DFT results

1. BaPdZnAl (R3m), (11-20) surface, 4.4 Å film: r2SCAN+SOC calculated E_gap 0.00 eV
2. MoV2O6 (#136), (100) surface plane, 9.3 Å thick film: r2SCAN meta-GGA calculated E_gap 0.00 eV